First-principles data

## cubic Y2O3, hydrogen-hydrogen pair (H(i)–H(i)), charge +1, spin 1/2, about C1 symmetry, nucleus: H with 1 O at 0.99 Å and 3 Y at 2.33 to 2.68 Å, part of the defect, 4.67 Å from the atom with the most spin
HSE06 hybrid DFT results
remark: this charge is never the stable one
isotropic component of the ¹H hyperfine tensor: -0.07 MHz
¹H anisotropic hyperfine constant b (A∥ = a + 2b): 0.71 MHz
net unpaired spin inside the atomic Voronoi polyhedron: 0.000 electrons

## HfSiO4 (space group I41/amd), Ti on Hf's site next to interstitial H, charge 0, spin 1/2, about C1 symmetry, nucleus: H with 1 O at 0.98 Å, part of the defect, 2.42 Å from the atom with the most spin
HSE06 hybrid DFT results
isotropic component of the ¹H hyperfine tensor: 1.93 MHz
¹H anisotropic hyperfine constant b (A∥ = a + 2b): 5.99 MHz
net unpaired spin inside the atomic Voronoi polyhedron: 0.009 electrons